With PBE, we obtain for the HfZrC₂(110) surface (P4/mmm) (thickness t = 4.7 Å) a work function of 3.02 eV.

Calculations on Ti-site Nb (Nb_Ti) in ZrTiO₄ (C2/m) (on 1 of 6 sublattice sites) with PBEsol yield an energy of substitution of 1.51 eV.

Calculations on a sheet of HfSn3Se8 with HSE06@PBE yield a calculated E_gap of 0.91 eV.

Calculations on In₈PAs₇ (R3) with PBE yield an a-axis lattice constant of 10.61 Å and a cell parameter along the c axis of 13.03 Å.

With r²SCAN+rVV10, we obtain for a neutral Fe interstitial in KFe2S3 (Cmcm) (24-atom cell) an average DOS within approximately ±0.4 eV of the Fermi level of 0.541 states/eV per atom, a DOS spin polarization near EF of 15.05 %, a net spin magnetisation per cell of 21.39 Bohr magnetons and a max. atomic spin moment ms of 2.453 Bohr magnetons.

With PBEsol, we obtain for a neutral missing Tl atom (v_Tl) in corundum-type Tl₂O₃ (30-atom host supercell) (remark: doubtful: the moment doesn't fit the electron count, so bands are partly filled on this k-mesh) a net spin magnetisation per cell of 3.125 Bohr magnetons and a max. atomic spin moment ms of 0.626 Bohr magnetons.

Calculations on the (0001) surface of C40 TaSi2 (P6222) (8.8 Å film) with PBE yield a work function of 4.20 eV. When TaSi2 (P6222) is measured, the work function is 4.71 eV (298 K).

With PBEsol, we obtain for a neutral missing Th atom (v_Th) in ThRhAl (P31m) (27-atom host supercell) an average DOS within approximately ±0.4 eV of the Fermi level of 0.718 states/eV per atom.